{"compound": "wurtzite gallium nitride", "system": "V_N-H_i pair, charge +1, spin 1/2, about Cs symmetry, nucleus: Ga with 1 H at 1.79 Å and 3 N at 1.90 to 1.93 Å, 3.43 Å from the atom with the most spin", "method": "PBEsol on HSE06 geometries", "remark": "this charge is never the stable one", "⁶⁹Ga nuclear quadrupole coupling eQV_zz/h [MHz]": 52.7, "N↑ − N↓ in the atom's Voronoi cell [electrons]": 0.012}